First-principles data

Compound & Symmetry & Theory & Volume [A^3/atom] \\
\hline
Nd$_{4}$CuTe$_{3}$ & #221 & r²SCAN & 31.1 \\
ThMoSn$_{2}$ & #62 & r²SCAN+rVV10 & 24.5 \\
SrNi$_{4}$Bi$_{12}$ & #204 & OFR2 & 26.1 \\
GaBi & P4/nmm & r²SCAN+rVV10 & 27.7 \\